Computed values

When W (Im-3m) is measured, a = 3.17 Å (bcc, 298 K) and the density is 19.3 g/cm³ (bulk). wolfram (Im-3m) was studied in DFT (PBEsol), where its a-axis lattice constant equals 3.154 Å, its mass density equals 19.45 g/cc, its avg. NN distance rNN equals 2.732 Å and its minimum nearest-neighbour distance equals 2.732 Å.

Al4P3As (R3m) was studied in DFT (PBEsol), where its a-axis lattice constant equals 3.905 Å, its cell length c equals 38.27 Å, its mass density equals 2.719 g/cc, its avg. NN distance rNN equals 2.378 Å and its minimum nearest-neighbour distance equals 2.368 Å.